In experiments on LiF (Fm-3m), the density is 2.639 g/cm³ (298 K, given as specific gravity) and the cohesive energy is 854.33 kJ/mol (standard enthalpy of atomisation at 298 K). When lithium fluoride (LiF) (I4_1md) is calculated with r2SCAN+rVV10, the mass density is 1.69 g/cm^3, the E_compound − E_competing phases is 249 meV/atom and the crystal binding energy relative to isolated atoms is 4.21 eV atom⁻¹.
When SrBr2O4 (Fddd) is calculated with HSE, the calculated smallest valence-to-conduction band separation at the same k-point is 3.37 eV.
We ran r²SCAN on In4MgNa2 (R-3m) and found that its mass density is 4.88 g/cm^3, its crystal binding energy relative to isolated atoms is 2.03 eV atom⁻¹ and its N(E_F) is 0.352 per eV per atom.
When Heusler GaTiRu2 (Fm-3m) is calculated with GGA-PBEsol, the ω_ln is 19.9 meV, the clean-limit London penetration depth is 51 nm, the coherence length ξ of the defect-free superconductor is 312 nm, the relative spread of the superconducting gap Δ_k across the Fermi surface is 64 % and the electron–phonon coupling constant times mean square phonon energy is 230 meV².
When CsCu5S3 (Pmma) is calculated with r²SCAN, the proportion of the expansion from positive-γ modes canceled by negative-γ modes at 300 K in r²SCAN is 0.0 %.
When lanthanum oxide iodide (LaOI) (P4/nmm) (temperature: 300) is calculated with Boltzmann equation in PET-MAD (on a structure that the potential relaxed and DFT didn't), the MFP below which phonons contribute 50% of κ_lat at 300 K (ML potential, BTE) is 12.7 nm.
When CuLi3Cl2 (P4/nmm) is calculated with optB86b-vdW, the mass density is 2.57 g/cm^3, the E_compound − E_competing phases is 112 meV/atom and the N(E_F) is 0.11 per eV per atom.
We ran phonons alone in PBEsol, at 300 K on Tc3N (P-6m2) and found that its electron MFP at 300 K is 6.0 nm.